Calculated properties

transition-state theory on rev-vdW-DF2//r²SCAN+rVV10 gives the ligand transfer F* + AlCl3 → Cl* + AlFCl2, which hands Cl to a top Hf atom (originally bonded to 6 F) on (100)-oriented HfF4 surface (1.52 nm² slab cell) (remark: r2SCAN+rVV10 missed its lab check on barriers; the products lie above the transition state) a log10 of the rate constant of crossing the barrier in s⁻¹ (from the adsorbed state, 150 °C) of 7.9, a log10 of the rate constant of crossing the barrier in s⁻¹ (from the adsorbed state, 250 °C) of 8.7 and a log10 of the rate constant of crossing the barrier in s⁻¹ (from the adsorbed state, 350 °C) of 9.2.
transition-state theory on RPBE//r²SCAN+rVV10 predicts that the reaction Si2H5* + H* → SiH2* + SiH4(g) (elimination from an adsorbed fragment; the group's SiH3 leaves with the other site's H, and its Si atom bonds to that site) at neighbouring atoms of two dimers in one row (Ge-Si2H5 and Ge-H) on otherwise H-terminated Ge(001)-(2×1) (in-plane supercell area 2.56 nm²) (remark: not checked against measurements; a lower path may exist) has a log10 of the rate constant of crossing the barrier in s⁻¹ (300 °C) of -6.5, a log10 of the rate constant of crossing the barrier in s⁻¹ (400 °C) of -3.4 and a log10 of the rate constant of crossing the barrier in s⁻¹ (500 °C) of -1.2.
transition-state theory on RPBE//r²SCAN+rVV10 predicts that the reaction F* + H* → HF(g) (recombinative desorption) at two neighbouring top atoms (C-F and C-H) on 4H-SiC(000-1) with all other surface sites terminated by H (A_cell = 0.98 nm²) (remark: r2SCAN+rVV10 missed its lab check on barriers; a spin crossing wasn't calculated) has a log10 of the rate constant of crossing the barrier in s⁻¹ (1100 °C) of 5.3, a log10 of the rate constant of crossing the barrier in s⁻¹ (1350 °C) of 6.8 and a log10 of the rate constant of crossing the barrier in s⁻¹ (1600 °C) of 7.9.
transition-state theory on HSE06-D3(BJ)//r²SCAN+rVV10 gives the reaction O-AlMe2* + MeOH → O-AlMe(OMe)* + CH4 (co-reactant's ligand exchange; following O-H* + AlMe3 → O-AlMe2* + CH4; the grafted Al is bonded to one O and one OH of the surface) on α-cristobalite SiO2(101) with a single-silanol density of 4.9 nm⁻² (A_cell = 1.63 nm²) (remark: r2SCAN+rVV10 missed its lab check on barriers) a log10 of the rate constant of crossing the barrier in s⁻¹ (from the adsorbed state, 100 °C) of 1.9, a log10 of the rate constant of crossing the barrier in s⁻¹ (from the adsorbed state, 200 °C) of 4.1, a log10 of the rate constant of crossing the barrier in s⁻¹ (from the adsorbed state, 300 °C) of 5.5 and a log10 of the rate constant of crossing the barrier in s⁻¹ (from the adsorbed state, 400 °C) of 6.4.
transition-state theory on rev-vdW-DF2//r²SCAN+rVV10 predicts that the reaction SH* → S* + H* (decomposition of an adsorbed fragment; the group's H moves to a surface As atom that is three or more bonds from its site, and its S atom bonds to a surface In atom that is two bonds from its site) at two bonded surface atoms (In-SH and As-H) on otherwise clean (110)-oriented InAs surface (in-plane supercell area 1.57 nm²) (remark: r2SCAN+rVV10 missed its lab check on barriers) has a log10 of the rate constant of crossing the barrier in s⁻¹ (400 °C) of 5.4, a log10 of the rate constant of crossing the barrier in s⁻¹ (550 °C) of 6.5 and a log10 of the rate constant of crossing the barrier in s⁻¹ (700 °C) of 7.2.
transition-state theory on RPBE//r²SCAN+rVV10 predicts that the reaction SiH(NMe2)3 → SiH(NMe2)2* + NMe2* (dissociative adsorption) on clean a-InGaZnO4 slab (A_cell = 1.16 nm²) (remark: r2SCAN+rVV10 missed its lab check on barriers; a higher saddle may lie on the way; one patch of a glass that a learned potential made) has a log10 of the rate constant of crossing the barrier in s⁻¹ (from the adsorbed state, 100 °C) of -2.8, a log10 of the rate constant of crossing the barrier in s⁻¹ (from the adsorbed state, 200 °C) of 0.5, a log10 of the rate constant of crossing the barrier in s⁻¹ (from the adsorbed state, 300 °C) of 2.6 and a log10 of the rate constant of crossing the barrier in s⁻¹ (from the adsorbed state, 400 °C) of 4.1.
transition-state theory on rev-vdW-DF2//r²SCAN+rVV10 gives the reaction N-H* + VCl4 → N-VCl3* + HCl (first ligand exchange) on β-Si3N4(0001) bearing 6.0 NH2 groups and 6.0 NH groups per nm² (in-plane supercell area 1.50 nm²) (remark: r2SCAN+rVV10 missed its lab check on barriers; a lower path may exist) a log10 of the rate constant of crossing the barrier in s⁻¹ (from the adsorbed state, 300 °C) of 6.2 and a log10 of the rate constant of crossing the barrier in s⁻¹ (from the adsorbed state, 400 °C) of 7.2.
transition-state theory on ωB97M-V//r²SCAN+rVV10 predicts that the ligand transfer F* + Hacac → acac* + HF, which hands acac to a top Zn atom (originally bonded to 5 F) on ZnF2(110) (1.65 nm² cell) (remark: r2SCAN+rVV10 missed its lab check on barriers; a lower path may exist; the products lie above the transition state) has a log10 of the rate constant of crossing the barrier in s⁻¹ (from the adsorbed state, 150 °C) of 1.9, a log10 of the rate constant of crossing the barrier in s⁻¹ (from the adsorbed state, 250 °C) of 4.0 and a log10 of the rate constant of crossing the barrier in s⁻¹ (from the adsorbed state, 350 °C) of 5.5.
transition-state theory on RPBE//r²SCAN+rVV10 predicts that the reaction O-H* + O-La(OH)2* → (O)2La(OH)* + H2O (condensation; following O-H* + LaCp3 → O-La(C5H5)2* + CpH and then O-La(C5H5)2* + H2O → O-La(C5H5)(OH)* + CpH and then O-La(C5H5)(OH)* + H2O → O-La(OH)2* + CpH; the grafted La is bonded to one O and two OH of the surface) on α-Al2O3(0001) hydroxylated to 15.3 bridging OH/nm² (A_cell = 1.37 nm²) (remark: not checked against measurements; the products lie above the transition state) has a log10 of the rate constant of crossing the barrier in s⁻¹ (100 °C) of 4.4, a log10 of the rate constant of crossing the barrier in s⁻¹ (200 °C) of 6.1, a log10 of the rate constant of crossing the barrier in s⁻¹ (300 °C) of 7.2 and a log10 of the rate constant of crossing the barrier in s⁻¹ (400 °C) of 7.9.
transition-state theory on RPBE//r²SCAN+rVV10 gives the reaction O-Hf(C5H5)(NMe2)2* + H2O → O-Hf(C5H5)(NMe2)(OH)* + HNMe2 (co-reactant's ligand exchange; following O-H* + HfCp(NMe2)3 → O-Hf(C5H5)(NMe2)2* + HNMe2; the grafted Hf is bonded to one O and one OH of the surface) on a-HfO2 surface, OH coverage 6.7 nm⁻² (in-plane supercell area 1.19 nm²) (remark: r2SCAN+rVV10 missed its lab check on barriers; a higher saddle may lie on the way; one patch of a glass that a learned potential made; the barrier may be largely the molecule's release from another site) a log10 of the rate constant of crossing the barrier in s⁻¹ (from the adsorbed state, 300 °C) of 9.1.
transition-state theory on HSE06-D3(BJ)//r²SCAN+rVV10 predicts that the reaction SiH2Cl2(g) → SiH2Cl* + Cl* (dissociative adsorption) at two neighbouring rebonded atoms at a step's foot (bare Si and bare Si) on otherwise H-terminated Si(001)-(2×1) with rebonded SB steps (in-plane supercell area 4.73 nm²) (remark: r2SCAN+rVV10 missed its lab check on barriers; a lower path may exist) has a log10 of the rate constant of crossing the barrier in s⁻¹ (from the adsorbed state, 800 °C) of 11.3 and a log10 of the rate constant of crossing the barrier in s⁻¹ (from the adsorbed state, 1000 °C) of 11.4.
transition-state theory on HSE06-D3(BJ)//r²SCAN+rVV10 predicts that the reaction O-H* + Sn(NMe2)4 → O-Sn(NMe2)3* + HNMe2 (first ligand exchange) on hydroxylated anatase TiO2(001), with 4.7 terminal OH per nm² (1.28 nm² cell) (remark: r2SCAN+rVV10 missed its lab check on barriers; a barrierless path may exist; a higher saddle may lie on the way; the saddle covers only a later part of the step) has a log10 of the rate constant of crossing the barrier in s⁻¹ (from the start of the path, 100 °C) of 12.0.
transition-state theory on r²SCAN+rVV10 predicts that the etch step *OH + *OH → *O + H2O(g) (H2O forming from OH and a neighbouring OH; once the site has reacted with 2 HBr) on clean La2O3(0001) (hexagonal polymorph) (A_cell = 1.20 nm²) (remark: not checked against measurements; the initial surface may have a lower form; the products lie above the transition state) has a log10 of the rate constant of crossing the barrier in s⁻¹ (25 °C) of -5.7, a log10 of the rate constant of crossing the barrier in s⁻¹ (250 °C) of 2.1 and a log10 of the rate constant of crossing the barrier in s⁻¹ (600 °C) of 6.2.
transition-state theory on RPBE//r²SCAN+rVV10 gives the reaction Cl* + H* → HCl(g) (recombinative desorption) at two top atoms that face each other across a trough (Ga-Cl and Sb-H) on otherwise clean (110)-oriented GaSb surface (in-plane supercell area 1.58 nm²) (remark: r2SCAN+rVV10 missed its lab check on barriers) a log10 of the rate constant of crossing the barrier in s⁻¹ (400 °C) of 9.5, a log10 of the rate constant of crossing the barrier in s⁻¹ (550 °C) of 10.1 and a log10 of the rate constant of crossing the barrier in s⁻¹ (700 °C) of 10.5.
transition-state theory on rev-vdW-DF2//r²SCAN+rVV10 gives the reaction O-Sn(NMe2)3* + O3 → O-Sn(NMe2)2(NMeCH2-OOOH)* (oxidant's insertion; following O-H* + Sn(NMe2)4 → O-Sn(NMe2)3* + HNMe2; the grafted Sn is bonded to one O and one OH of the surface) on hydroxylated rutile SnO2 (110) surface with terminal and bridging OH densities of 4.7 and 4.7 nm⁻² respectively (in-plane supercell area 1.29 nm²) (remark: not checked against measurements; one determinant describes ozone poorly; sensitive to the slab's thickness; the starting surface has a lower form) a log10 of the rate constant of crossing the barrier in s⁻¹ (from an intermediate, 100 °C) of 7.1, a log10 of the rate constant of crossing the barrier in s⁻¹ (from an intermediate, 200 °C) of 8.0, a log10 of the rate constant of crossing the barrier in s⁻¹ (from an intermediate, 300 °C) of 8.6 and a log10 of the rate constant of crossing the barrier in s⁻¹ (from an intermediate, 400 °C) of 9.0.
transition-state theory on rev-vdW-DF2//r²SCAN+rVV10 predicts that the reaction SiH2Cl* → SiHCl* + H* (decomposition of an adsorbed fragment; the group's H moves to a surface Si atom that is three or more bonds from its site, and its Si atom bonds to a surface Si atom that is two bonds from its site) at the two atoms of one dimer (Si-SiH2Cl and Ge-Cl) on otherwise unpassivated Si(001)-(2×1) (in-plane supercell area 2.36 nm²) (remark: r2SCAN+rVV10 missed its lab check on barriers; a bare dimer is flat rather than buckled in some state; a spin crossing wasn't calculated; its electronic state is in doubt; may be too high, as neighbouring dimers tilt alike at a saddle; the reference surface relaxed to a lower form) has a log10 of the rate constant of crossing the barrier in s⁻¹ (400 °C) of 5.5.